{"compound": "gallium monoarsenide", "system": "Ga vacancy, q = -3, n_def = 1 × 10²⁰ cm⁻³, no scattering by free carriers", "method": "HSE06 (partly with r2SCAN force constants) + T-matrix and Boltzmann transport", "remark": "the same calculation in r2SCAN missed its lab check on dopants that give free carriers; the defect's scattering is probably a little low; the change in the bonds probably reaches beyond the atoms calculated; from a small supercell, whose images affect the defect strongly; a lower structure may have been missed; this charge state may not be the stable one", "mean phonon-defect scattering rate (0.5 THz) [ns⁻¹]": 0.13, "mean phonon-defect scattering rate (1 THz) [ns⁻¹]": 2.6, "mean phonon-defect scattering rate (1.5 THz) [ns⁻¹]": 21, "mean phonon-defect scattering rate (2 THz) [ns⁻¹]": 67, "mean phonon-defect scattering rate (3 THz) [ns⁻¹]": 84, "mean phonon-defect scattering rate (4 THz) [ns⁻¹]": 170}
{"compound": "gas-phase reaction Ta(NtBu)(NMe2)3 → Ta(NtBu)H(NMe2)2 + MeN=CH2", "method": "transition-state theory on ωB97M-V//PBE0-D3(BJ)", "remark": "not checked against measurements", "log10 of the high-pressure rate constant in s⁻¹ (200 °C)": -8.1, "log10 of the high-pressure rate constant in s⁻¹ (300 °C)": -4.4, "log10 of the high-pressure rate constant in s⁻¹ (400 °C)": -1.7}
{"compound": "bixbyite diindium trioxide", "space_group": "Ia-3", "system": "indium-site potassium, Wyckoff 8a site, 6-fold coordinated by O, mean neighbour distance 2.18 Å", "method": "r²SCAN", "remark": "the spin is unsure", "unpaired electrons (charge 0)": 2, "unpaired electrons (charge -1)": 1, "unpaired electrons (charge -2)": 0.0}
{"compound": "bare m-ZrO2(-111) surface", "system": "C atom (in C5HF6O2; bonded to O and 2 C; one of 2 alike) of reacted hexafluoroacetylacetone (enol) (split into C5HF6O2 (on Zr) and H (on O)), adsorption density 0.75 nm⁻²", "method": "HSE06 ΔSCF on r2SCAN+rVV10 geometries", "remark": "its lab check passed, but had no case like this; other products may be lower; less sure, as electrons probably drifted into a level that the hole pulls down", "core-level C 1s binding energy (from the vacuum level of the adsorbate-free surface, calibrated to one measured line) [eV]": 293.27}
{"compound": "180° DW on (10-10) in wurtzite-type CuBr", "system": "IDB* boundary on {10-10}, +3% equibiaxial strain ⊥ c", "method": "HSE06 on r2SCAN+rVV10 geometries", "remark": "not checked against measurements", "wall energy [mJ/m²]": 68.1, "barrier for the whole wall to move one step [mJ/m²]": 104.0}
{"compound": "amorphous In-Zn oxide (In:Zn = 2:1)", "system": "Zn atom (bonded to 4 O; to 5 O without the defect; 3.89 Å from the defect) at an O vacancy holding one H (charge +1; as H on metal; the missing O was bonded to 3 In; nearest metals In at 1.8 Å, In at 2.1 Å, In at 3.5 Å, In at 3.6 Å and In at 3.6 Å)", "method": "HSE06 on r2SCAN geometries", "remark": "such values missed their lab check; a learned potential made the glass; includes a lasting rearrangement of the glass", "quadrupole coupling C_Q of ⁶⁷Zn [MHz]": 13.3}
{"compound": "clean W(110)", "system": "Si2Cl6 adsorbed on a full inhibitor layer of aniline (bound by aniline → C6H6N* + ½ H2; 2.0 per nm²), less one molecule per cell,, cell footprint 1.48 nm²", "method": "r2SCAN+rVV10", "remark": "a better pose may have been missed", "shortest distance from the molecule's Cl to the surface's W [Å]": 3.34, "height of the precursor's Si above the undisturbed layer's top heavy atom [Å]": 2.1, "net Bader charge of the adsorbed molecule [e]": -0.14}
{"compound": "H2O impurity (one molecule, intact or as two OH) in amorphous 3:1:1 In-Ga-Zn oxide", "system": "at a site beside a void where it rests at charge 0 as two hydroxyls, with O bonded to In at 2.18 Å, In at 2.25 Å, In at 2.27 Å, and O bonded to In at 2.20 Å, In at 2.21 Å, Fermi level at the conduction band minimum, against water vapour", "method": "HISS", "remark": "a learned potential made the glass; not checked against measurements, and a related check on crystals missed; without dispersion; one site in one model", "formation energy (charge 0) [eV]": -1.45}
{"compound": "polar orthorhombic (Pca21) Hf0.5Zr0.5O2 with La on 6.25% of the cation sites, compensating vacancies on 1.56% of the O sites and uncompensated vacancies on 1.56% of the O sites", "system": "stress-free, one quasi-random Hf15Zr15La2O62 cell", "method": "r2SCAN+rVV10", "effective coordination number of La": 6.2, "mean bond length of La [Å]": 2.418, "effective coordination number of Hf": 6.6, "mean bond length of Hf [Å]": 2.131, "effective coordination number of Zr": 6.5, "mean bond length of Zr [Å]": 2.143}
{"compound": "polar orthorhombic (Pca21) ZrO2 with Ce on 6.25% of the cation sites", "system": "clamped to the polar phase's (001) plane at -3% biaxial strain, in its own lowest orientation, one quasi-random Zr30Ce2O64 cell", "method": "GGA-PBEsol", "remark": "not checked against measurements", "theoretical band gap (counting any defect levels) [eV]": 2.20}
{"compound": "amorphous InGaZnO4 of low density (5.24 g/cm³)", "system": "Ga atom (bonded to 4 O at 1.80 to 1.95 Å), defect-free, quenched sample 5", "method": "HSE06 on r2SCAN geometries", "remark": "such values missed their lab check; a learned potential made the glass", "quadrupole coupling C_Q of ⁷¹Ga [MHz]": 25.5}
{"compound": "amorphous SiO2 with 4.1 OH per nm²", "system": "band of the antisymmetric C-H stretch of CH3 bonded to Si (2 modes per cell) at the reacting site after the step O-H* + SiMe2(NMe2)2 → O-SiMe(NMe2)2* + CH4, 1.5 nm² cell", "method": "rev-vdW-DF2", "remark": "such values missed their lab check in r2SCAN+rVV10; one small patch, and a learned potential made the glass; the product may have lower forms", "harmonic wavenumber (intensity-weighted mean) [cm-1]": 3017}
{"compound": "(10-11)-oriented, nitrogen-terminated epsilon-phase TaN with an atomic carbon overlayer", "system": "1.12 nm² of surface per periodic cell", "method": "r2SCAN+rVV10//rev-vdW-DF2", "remark": "not checked against measurements; lies above a mixture of thinner and denser layers in rev-vdW-DF2", "mean formation energy per adsorbate (4.5 per nm², against CH4(g) and H2(g)) [eV]": 2.35, "mean formation energy per adsorbate (5.4 per nm², against CH4(g) and H2(g)) [eV]": 2.56}
{"compound": "transition state in the aqueous cleavage of the Si-C bond of Si(CH3)2(OH)-CH3 (a cluster model of a low-k organosilicate) by OH⁻", "system": "3 further explicit waters, etchant at 1 mol/L, direct path with no adduct; at this point: Si-O forms, Si-C breaks and H transfer", "method": "B3LYP-D4/C-PCM", "Si-C distance (bond to the leaving group) [Å]": 2.598, "magnitude of the imaginary frequency [cm-1]": 392, "Si-O distance (forming bond) [Å]": 1.717, "angle between the forming bond and the bond to the leaving group [degrees]": 75}
{"compound": "delta-Pd2Al3", "space_group": "P-3m1", "method": "GGA-PBEsol", "remark": "not checked against measurements", "Fermi surface area summed over both spins [Å⁻²]": 21.6, "mean Fermi velocity [×10⁵ m/s]": 9.86, "density of states at the Fermi level [states/(eV atom)]": 0.236}
{"compound": "fourth intermediate in the aqueous cleavage of the Si-N bond of Si(NH2)3-N(SiH3)2 (a cluster model of silicon nitride) by two HF", "system": "3 further explicit waters, etchant at 1 mol/L, its parts already together, associative path; at this point: adduct", "method": "B3LYP-D4/C-PCM", "Si-N distance (bond to the leaving group) [Å]": 2.053}
{"compound": "an adlayer of CH3 on Cu(111)", "system": "0.9 nm² cell", "method": "RPBE//rev-vdW-DF2", "remark": "at best metastable in rev-vdW-DF2; a forced packing, past saturation", "mean adsorption energy per adsorbate (negative if bound) (11.1 per nm²) [eV]": -0.41}
{"compound": "germanium", "system": "niobium substitutional", "method": "DD-RSH-CAM", "remark": "an unsure finite-size correction; a charge may not be stable; this method missed its lab check on levels", "zero phonon line (hole capture at charge -1) [eV]": 0.37}
{"compound": "3C-carborundum", "system": "carbon-site fluorine, 3C polytype, charge +2, spin 1/2, about C3v symmetry, nucleus: C with 4 Si at 1.87 to 1.89 Å, 3.57 Å from the atom with the most spin, mean of 3 alike", "method": "r2SCAN on HSE06 geometries", "remark": "probably depends on the cell's size; in a test radical the isotropic part was over 25% off the all-electron value", "isotropic ¹³C hyperfine coupling a [MHz]": 11.5, "axial ¹³C hyperfine coupling b (A∥ = a + 2b) [MHz]": 0.06}
{"compound": "GaN(0001), with OH on three in four of the top Ga atoms and H2O on the rest", "system": "aniline adsorbed, 1.05 nm² cell", "method": "transition-state theory on optB88-vdW//r2SCAN+rVV10", "remark": "not checked against measurements; the polar slab has an unscreened field; the slab has a lower form", "Arrhenius activation energy of molecular desorption (250 °C) [eV]": 0.72, "log10 of the rate constant of molecular desorption in s⁻¹ (150 °C)": 8.8, "log10 of the rate constant of molecular desorption in s⁻¹ (250 °C)": 10.5, "log10 of the rate constant of molecular desorption in s⁻¹ (350 °C)": 11.6, "log10 of the rate constant of molecular desorption in s⁻¹ (450 °C)": 12.4}
{"compound": "amorphous In-Ga-O with In:Ga = 3:1", "system": "O atom (neighbours In at 2.12 Å (which has 5 O), In at 2.13 Å (5 O), In at 2.21 Å (5 O), In at 2.44 Å (6 O); 1.59 Å from the defect) at an O vacancy (charge +2; the missing O was bonded to 3 In; nearest metals In at 2.3 Å, In at 2.4 Å, In at 2.5 Å, In at 2.8 Å and Ga at 3.7 Å)", "method": "r2SCAN with half a core hole", "remark": "such values missed their lab check; a learned potential made the glass", "shift of the onset of the O K-edge absorption (relative to the same atom without the defect) [eV]": 0.15, "shift of the centroid of the O K-edge absorption (relative to the same atom without the defect) [eV]": -0.13}
{"compound": "an isolated pair of neutral Re and Pb atoms", "system": "lowest electronic state found, positive if the Pb end is positive", "method": "scalar-relativistic r2SCAN", "dipole moment (1 Å apart) [D]": -1.84, "dipole moment (1.1 Å apart) [D]": -2.38, "dipole moment (1.2 Å apart) [D]": -2.36, "dipole moment (1.3 Å apart) [D]": -1.89, "dipole moment (1.4 Å apart) [D]": -0.29, "dipole moment (1.5 Å apart) [D]": 0.23}
{"compound": "bare Mo(110)", "system": "ordered monolayer of the phosphonic acid C6H7O3P (R-PO(OH)2 → RPO3H* + ½ H2, R = phenyl), 4.09 molecules per nm², 2 per cell", "method": "rev-vdW-DF2", "remark": "this kind of calculation missed its lab check; such changes were mostly too negative", "change in work function on coating [eV]": -2.67}
{"compound": "nitrogen incorporated in place of oxygen in an amorphous oxide of In, Ga and Zn in the atomic ratio 3:2:1", "system": "at an O site originally bonded to Ga at 1.88 Å, Zn at 2.15 Å, In at 2.17 Å, Ga at 2.25 Å", "method": "HSE06 (relaxed in HSE06)", "remark": "a learned potential made the glass; not checked against measurements, and a related check on crystals missed; one site in one model", "reaction energy of filling the O vacancy (negative if favourable) (from ½N2, charge 0 when empty and -1 when filled, Fermi level at the conduction band minimum) [eV]": 0.31, "reaction energy of filling the O vacancy (negative if favourable) (from ½N2, charge +2 when empty and -1 when filled, Fermi level at the conduction band minimum) [eV]": -0.19}
{"compound": "monoclinic hafnium(IV) oxide", "system": "hafnium-site tantalum, total spin moment of 0 μB in the +1 charge state and 1 μB in the 0 charge state", "method": "r²SCAN", "remark": "from an extrapolated curve; such values missed their lab check", "relaxation energy (charge 0, from the geometry of charge +1) [eV]": 0.72, "Huang Rhys factor (charge 0, from the geometry of charge +1)": 13}
{"compound": "bare Rh(111)", "system": "C atom (bonded to 2 O and C) of intact adsorbed EtCOOH, coverage 1.01 per nm²", "method": "r2SCAN+rVV10", "shortest bond length C-O [Å]": 1.23, "longest bond length C-O [Å]": 1.31, "bond length C-C [Å]": 1.50, "height above the adsorbate-free surface's top heavy atom [Å]": 3.1}
{"compound": "polar Pca2₁ phase of Hf0.5Zr0.5O2 with 6.25 cat.% Ge", "system": "(111)-oriented film, ε = +1% (biaxial), one Hf15Zr15Ge2O64 special quasirandom structure, monodomain, x1 along the long cell axis, x3 along P referenced to fluorite", "method": "GGA-PBEsol", "remark": "not checked against measurements", "elastic constant C11 [GPa]": 272, "elastic constant C22 [GPa]": 361, "elastic constant C33 [GPa]": 366, "elastic constant C23 [GPa]": 125, "elastic constant C13 [GPa]": 81, "elastic constant C12 [GPa]": 105}
{"compound": "hexagonal lanthanum sesquioxide", "space_group": "P-3m1", "system": "pair made of interstitial hydrogen and oxygen-site nitrogen, defect charge 0, at the O position coordinated by 6 lanthanum atoms at 2.73 Å", "method": "r²SCAN", "remark": "such values missed their lab check, which had only other elements", "initial-state La 3d binding-energy shift from the perfect crystal (mean over 3 atoms 2.6 Å from the defect's centre) [eV]": -0.05, "initial-state La 3d binding-energy shift from the perfect crystal (mean over 3 atoms 3.0 Å from the defect's centre) [eV]": -0.06}
{"compound": "carbon", "space_group": "Fd-3m", "system": "interstitial chromium, 1 × 10²⁰ neutral defects per cubic centimeter", "method": "PBEsol (partly with r2SCAN force constants) + T-matrix and Boltzmann transport", "remark": "the same calculation in r2SCAN missed its lab check; from a small supercell, whose images affect the defect strongly; rough, as a distortion around the defect is nearly unstable", "reduction of the lattice thermal conductivity at 300 K [%]": 89, "added thermal resistivity at 300 K [m K/kW]": 3.5}
{"compound": "wurtzite AlN with Nd on 33.3% of the cation sites", "system": "stress-free, one quasi-random Al32Nd16N48 cell", "method": "r²SCAN", "remark": "not checked against measurements", "lattice constant a [Å]": 3.373, "lattice constant c [Å]": 5.345}
{"compound": "an isolated pair of neutral K and Sn atoms", "system": "lowest electronic state found, positive if the Sn end is positive", "method": "scalar-relativistic r2SCAN", "dipole moment (1.2 Å apart) [D]": -6.40, "dipole moment (1.3 Å apart) [D]": -6.72, "dipole moment (1.4 Å apart) [D]": -6.85, "dipole moment (1.5 Å apart) [D]": -6.88, "dipole moment (1.6 Å apart) [D]": -6.86, "dipole moment (1.8 Å apart) [D]": -6.80}
{"compound": "isolated He⁰–Zr⁰ atom pair", "system": "zero of energy at infinitely separated atoms, lowest electronic state obtained", "method": "scalar-relativistic r2SCAN", "remark": "not checked against measurements; r2SCAN's free Zr atom has a configuration that isn't the lowest in CCSD(T)", "interaction energy (1.2 Å apart) [eV]": 9.161, "interaction energy (1.3 Å apart) [eV]": 5.872, "interaction energy (1.4 Å apart) [eV]": 3.704, "interaction energy (1.5 Å apart) [eV]": 2.301, "interaction energy (1.6 Å apart) [eV]": 1.409, "interaction energy (1.8 Å apart) [eV]": 0.521}